Calculated properties

LDA on r2SCAN+rVV10 geometries predicts that a shorted capacitor of polar (Pca21) Hf0.5Zr0.5O2 (001) on Ti-ended TiN(111) and under Nb-ended NbN(111) (8 cation planes thick, ordered alloy, rock-salt TiN and rock-salt NbN strained to fit the film, abrupt single-domain model, polarization counted from cubic fluorite, polarized toward the top interface) (remark: the same calculation in HSE06 missed its lab check; an electrode reconstructed; a band edge may be pinned at the Fermi level; electrons in the film probably pin an interface's barrier) has an electron Schottky barrier height with polarization pointing away from the interface of 0.68 eV, an electron Schottky barrier height with polarization pointing toward the interface of 0.30 eV, a hole barrier height for polarization directed away from the interface of 3.29 eV and a hole SBH at the interface on the head side of the polarization vector of 3.67 eV.

transition-state theory with Eckart tunneling on PW6B95-D3(BJ)//ωB97X-D3(BJ) predicts that the gas-phase protolysis Cu(P(CH3)3)Cp + CH3OH → Cu(P(CH3)3)(CH3O) + CpH (remark: the same calculation in ωB97M-V missed its lab check on rates) has a decadic logarithm of the reaction rate constant in cm³ per molecule per second at 100 °C in the high-pressure limit of -24.1, a decadic logarithm of the reaction rate constant in cm³ per molecule per second at 200 °C in the high-pressure limit of -22.1, a decadic logarithm of the reaction rate constant in cm³ per molecule per second at 300 °C in the high-pressure limit of -20.8 and a decadic logarithm of the reaction rate constant in cm³ per molecule per second at 400 °C in the high-pressure limit of -19.9.

HSE predicts that C on O's site next to Nb on Hf's site in monoclinic HfO2 (P21/c) (charge +2, spin 1/2, on the O site with 3 Hf at a mean 2.08 Å, about C1 symmetry, nucleus: O with 1 Nb at 2.13 Å and 3 Hf at 2.13 to 2.33 Å, 2.76 Å from the atom with the most spin) has a ¹⁷O isotropic hyperfine coupling constant of -6.00 MHz, a ¹⁷O dipolar hyperfine coupling T (A∥ = a$_{iso}$ + 2T) of -2.80 MHz, a ¹⁷O nuclear quadrupole coupling e²Qq/h of 1.14 MHz, a η$_Q$ of 0.86, a spin-up minus spin-down electron count in the atom's Voronoi cell of 0.018 electrons and a N$_s$↑ − N$_s$↓ in the atom's PAW sphere of 0.001 electrons.

harmonic transition-state theory on rev-vdW-DF2 predicts that the reaction Ru(PhEt)(chd)* → Ru(cyclo[CH2CHCHCHCHCH])(PhEt)* + H* on Ru(10-15) (PhEt: ethylbenzene, chd: 1,3-cyclohexadiene) (remark: this method missed its lab check on barriers; an adsorbate's ring lies on the surface, and has nearly left its metal) has a log₁₀(k_−1/s⁻¹), reverse step, per site with θ = 1 for each reacting adsorbate, T = 300 °C of 6.2.

DD-r2SCAN predicts that the Mg-vacancy pair ($\mathrm{Mg_{Ga}}$–$\mathrm{V_{Ga}}$) in gallium(III) nitride (net spin 3 μB at charge -1 and 2 μB at charge -2) (remark: the spin is unsure; the pair isn't bound at some charges; such values missed their lab check) has a luminescence band width at 0 K for capture of an electron by the defect with charge -1 of 0.39 eV and a 0 K emission peak width (FWHM) for capture of a VBM hole by the -2 charge state of 0.33 eV.

RPBE gives a Mn monomer on bare TiC(100) (remark: the same calculation in r2SCAN+rVV10 missed its lab check on metal adatoms; functionals disagree on its spin) an adsorption energy relative to the free atom (negative = bound) of -1.556 eV.

HSE06 on r2SCAN geometries predicts that an O atom (bonded to 3 In; to 2 In and 1 Ga without the defect; 2.26 Å from the defect) at interstitial H (charge -1; as H on metal; nearest metals Ga at 1.5 Å, In at 2.3 Å, Ga at 3.4 Å, Ga at 3.7 Å and Zn at 3.8 Å) in amorphous indium gallium zinc oxide with an atomic ratio of In:Ga:Zn = 3:2:1 (remark: such values missed their lab check; a learned potential made the glass; usually not the lowest form at this charge; includes a lasting rearrangement of the glass) has a ¹⁷O quadrupole coupling constant (C_Q) of 5.86 MHz.

PBEsol on HSE06 geometries gives substitutional Ir on the Zr site ($\mathrm{Ir_{Zr}}$) in monoclinic zirconium dioxide (P2$_1$/c, #14) (charge +1, spin 1, about C1 symmetry) (remark: the ground state is unsure) a spin population summed over all Ir atoms of 1.10 electrons, a spin population summed over all O atoms of 0.85 electrons and a spin population summed over all Zr atoms of 0.05 electrons.

rev-vdW-DF2 on r2SCAN+rVV10 geometries predicts that the reaction Si-H + CH3OH → Si-OCH3 + H2 of one molecule with one Si-H bond in hydrogenated amorphous silicon, with 10% H (modelled as H12Si108) (at one 1.49 Å bond picked as typical, with the attacked Si bonded to 1 H and 3 Si, and the leaving H to 1 Si) (remark: the same calculation in r2SCAN+rVV10 missed its lab check on reaction energies; a learned potential made the glass; some cells of the glass have a lower form) has a reaction energy (relative to the gas-phase molecule and pristine glass, by-product in the gas phase, negative if exothermic) of -0.14 eV.

rev-vdW-DF2 gives the reaction Hf(CH$_3$O)* → Hf* + CH$_3$O* on Si-terminated HfSi(210) (axes b < c < a) (remark: this method missed its lab check; the saddle has no imaginary mode on a rigid slab) a forward barrier E$_a$,fwd, referenced to the adsorbed reactant of 1.50 eV.

RPBE//rev-vdW-DF2 gives the elementary step Al(N(CH$_3$)$_2$)3Cl* → Al(N(CH$_3$)$_2$)2Cl* + N(CH$_3$)$_2$* over the Al-terminated (10-11) surface of Ni$_2$Al$_3$ (remark: this method puts whole depositions too far uphill) a reaction energy with each species adsorbed separately of -1.36 eV.

binary-encounter-Bethe (BEB) theory on G0W0 levels//ωB97X-D3(BJ) gives gaseous Co(MeCp)(chd) (name: (1,3-cyclohexadiene)(methylcyclopentadienyl)cobalt) (remark: not checked against measurements) a σ$_{max}$ (total electron-impact ionization) of 35.3 Å² and an electron energy at the ionization cross section maximum of 77 eV.